compound	functional	remark	DH_298 (bond dissociation enthalpy) [kJ/mol]
gas-phase reaction CH2Br2 → CH2Br + Br	ωB97M(2)//PBE0-D3(BJ)	-	273.3
gas-phase reaction Cr(PF3)3 → Cr(PF3)2 + PF3	ωB97M(2)//PBE0-D3(BJ)	this method missed its lab check; a ground state's spin is unsure	121.8
gas-phase reaction B(NMe2)(OH)2 → B(NMe2)(OH) + OH	r²SCAN-D4//PBE0-D3(BJ)	not checked against measurements	571.0
gas-phase reaction ZnCl → Zn + Cl	CCSD(T)//PBE0-D3(BJ)	-	201.5